Simulation summary

## Ru(101̄0) with a terrace F coverage of 1.1 nm⁻², etch step *RuO3 + *F → RuO3F(g) (the Ru is an adatom, and takes F from the terrace), surface unit cell of 0.92 nm²
r2SCAN+rVV10 results
remark: r2SCAN+rVV10's magnetism here may be an artefact
zero-point correction to the activation barrier (from the start of the path): -0.01 eV

## HfF₄ (100) surface, ligand transfer F* + Zn(CH3)2 → CH3* + ZnF(CH3), which hands CH3 to a top Hf atom (originally bonded to 6 F), surface unit cell of 1.52 nm²
r2SCAN+rVV10 results
remark: the saddle covers only part of the step; the saddle may be that of another motion
zero-point correction to the activation barrier (from the adsorbed state): -0.01 eV
zero-point correction to the transition-state energy (relative to the separated reactants): 0.06 eV

## (0001) surface of β-Si₃N₄ with 6.0 NH₂ nm⁻² and 6.0 NH nm⁻², etch step (*N)2SiF2 + HF(g) → (*N)SiF3 + *NH (HF breaking the Si-N back bond; once the site has reacted with 1 HF; the site also has a dative bond to *NH2), surface unit cell of 1.50 nm²
r2SCAN+rVV10 results
zero-point correction to the activation barrier (from the adsorbed state): -0.05 eV
zero-point correction to the transition-state energy (relative to the separated reactants): 0.00 eV
zero-point correction to the adsorption energy before reaction: 0.05 eV
zero-point correction to the reaction energy (from the separated reactants to the product): 0.13 eV

## (111) surface of germanium with every outermost atom terminated by a single hydrogen atom, etch step (*Ge)Ge(OH)3 + HCl(g) → *GeH + GeCl(OH)3(g) (HCl breaking the last Ge-Ge back bond), 1.25 nm² supercell
r2SCAN+rVV10 results
zero-point correction to the activation barrier (from the adsorbed state): -0.04 eV
zero-point correction to the transition-state energy (relative to the separated reactants): 0.02 eV
zero-point correction to the adsorption energy before reaction: 0.06 eV
zero-point correction to the reaction energy (from the separated reactants to the separated products): 0.03 eV

## wurtzite-structured ZnO(101̄0) with no adsorbates, reaction AlMe2* → AlMe* + Me* (further dissociation; following AlMe3 → AlMe2* + Me*; the grafted Al is bonded to two O and one Zn of the surface), surface cell area 1.34 nm²
r2SCAN+rVV10 results
zero-point correction to the activation barrier: -0.02 eV
zero-point correction to the reaction energy: 0.00 eV

## β-ZrF₄(1̄11) surface, ligand transfer F* + SOCl2 → Cl* + SOFCl, which hands Cl to a top Zr atom (originally bonded to 6 F), surface unit cell of 1.80 nm²
r2SCAN+rVV10 results
zero-point correction to the activation barrier (from the adsorbed state): -0.02 eV
zero-point correction to the transition-state energy (relative to the separated reactants): 0.02 eV
zero-point correction to the adsorption energy before reaction: 0.03 eV
zero-point correction to the reaction energy (from the separated reactants to the separated products): 0.01 eV

## bare bixbyite Y2O3(111), etch step *OH + *OH → *O + H2O(g) (H2O forming from OH and a neighbouring OH; once the site has reacted with 2 HCl), 1.94 nm² cell
r2SCAN+rVV10 results
remark: the initial surface may have a lower form; the saddle may be that of another motion
zero-point correction to the activation barrier: 0.01 eV

## otherwise H-capped (112̄0) surface of the 4H polytype of SiC, reaction GeH4(g) → GeH3* + H* (dissociative adsorption; GeH3 goes to the C atom and H to the Si atom) at two bonded surface atoms (bare Si and bare C), 1.07 nm² surface cell
r2SCAN+rVV10 results
zero-point correction to the activation barrier (from the adsorbed state): 0.01 eV
zero-point correction to the transition-state energy (relative to the separated reactants): 0.04 eV
zero-point correction to the adsorption energy before reaction: 0.03 eV
zero-point correction to the reaction energy (from the separated reactants to the product): 0.13 eV

## hydroxyl-covered (0001) face of hexagonal La₂O₃ with an areal density of 10.0 OH nm⁻², reaction O-AlMeCl* + H2O → O-AlCl(OH)* + CH4 (co-reactant's ligand exchange; following O-H* + AlMe2Cl → O-AlMeCl* + CH4; the grafted Al is bonded to one O and one OH of the surface), surface cell area 1.20 nm²
r2SCAN+rVV10 results
remark: the saddle covers only a later part of the step
zero-point correction to the activation barrier (from the adsorbed state): -0.10 eV
zero-point correction to the transition-state energy (relative to the separated reactants): -0.02 eV

## fluorinated bixbyite In2O3(111), with 3.4 F per nm², ligand transfer F* + AlCl(CH3)2 → CH3* + AlFCl(CH3), which hands CH3 to a top In atom (originally bonded to 3 O and 3 F), 1.78 nm² cell
r2SCAN+rVV10 results
remark: the reagent may bind far more strongly at the surface's O
zero-point correction to the activation barrier (from the adsorbed state): 0.01 eV
zero-point correction to the adsorption energy before reaction: 0.05 eV

## α-cristobalite SiO₂(101) surface with 4.9 single silanol groups/nm², reaction O-SiCl3* + OH → O-SiCl2(OH)* + Cl (ligand's substitution by a radical; following O-H* + SiCl4 → O-SiCl3* + HCl; the grafted Si is bonded to one O of the surface), 1.63 nm² surface cell
r2SCAN+rVV10 results
zero-point correction to the activation barrier (from the adsorbed state): 0.03 eV
zero-point correction to the transition-state energy (relative to the separated reactants): 0.07 eV
zero-point correction to the adsorption energy before reaction: 0.04 eV
zero-point correction to the reaction energy (from the separated reactants to the separated products): 0.12 eV

## otherwise clean InN(10-10), reaction H2O(g) + CH3* → OH* + CH4(g) (exchange with a surface group; the molecule's H atom bonds to the surface group's C atom, and the rest of the molecule stays on the surface) at a surface In atom, a neighbouring N bears H, 1.61 nm² cell
r2SCAN+rVV10 results
zero-point correction to the activation barrier (from the adsorbed state): -0.14 eV
zero-point correction to the transition-state energy (relative to the separated reactants): -0.04 eV
zero-point correction to the adsorption energy before reaction: 0.09 eV
zero-point correction to the reaction energy (from the separated reactants to the separated products): 0.03 eV